First-principles data

* (101̄0)-oriented As₂MoSc₆ surface in P6̄2m, #189, t_film = 6.3 Å: PBEsol DOS near EF (about ±0.2 eV) 0.931 states/eV per atom
* In3Ga2N5 in I-4m2, Al substituting for Ga, 1 in 10: MACE-MPA-0 (machine-learned potential) energy of substitution -1.80 eV
* Br₆CaCsSb in P312, #149: HSE06 calculated largest energy gap near the Fermi level 3.872 eV, calculated E_gap (HOMO-LUMO) 3.872 eV
* FeCo3Pd2 in P3m1, (11-20) surface, 3.9 Å film: HSE06 magnetization M 1.69 μB/atom
* Mn₄Sn₄Y₃ in Immm, #71: PBEsol DOS near EF (about ±0.4 eV) 0.942 states/eV per atom, near-EF spin polarization -41.96 %, modulus of rigidity (Hill average) 40.57 GPa, modulus of elasticity (Hill average) 103.2 GPa, highest zone-center phonon frequency of the computed cell 243.2 cm^-1, max. atomic spin moment ms 3.033 Bohr magnetons
* Ba2SnTe3 in C2/c: PBEsol (remark: without LO-TO splitting) highest Γ-point phonon frequency 117 cm^-1
* Pd₉Ti₂Y in P4/mmm, #123, neutral Ti(Pd) (site 2 of 4), 24-atom host supercell, chemical potentials taken from the elemental phases: r²SCAN E_form 1.04 eV
* Ba2Al4Si3Ge in C222, Sb substituting for Si (5-fold site), 1 in 9: r²SCAN energy of substitution -0.14 eV
* Au₄InSb in F4̄3m, #216: LDA calculated bandgap energy 0.00 eV
* (100)-oriented Ba₂Bi₂Sn surface in P4/mbm, #127, t_film = 21.0 Å: HSE06 (remark: doubtful) DOS near EF (about ±0.2 eV) 0.327 states/eV per atom
* Cd₂Se₄Sn in I4̄, #82, Cr(Sn), 1 out of 5: r²SCAN length of lattice vector a 5.835 Å, cell parameter along the c axis 11.76 Å, average distance from the dopant site to its 4 nearest neighbors 2.333 Å, volume change per atom -1.437 %
* monoclinic La₂O₅Si, Ti(La) (8-fold site), 1 out of 8: PBEsol (remark: doubtful) calculated largest energy gap near the Fermi level 2.941 eV [observed: La2O5Si (P21/c): optical gap = 4.94 eV (undoped, indirect-allowed Tauc plot, diffuse reflectance)]